First-principles data

- ilmenite-type MnGeO3 (R-3): PET-OMat-S (machine-learned potential) lowest Γ-point phonon frequency excluding acoustic modes (imaginary reported as negative) 144.9 cm-1
- MnFeGa2 (Fm-3m): HSE06 lowest Γ-point phonon frequency excluding acoustic modes (imaginary reported as negative) 139.8 cm-1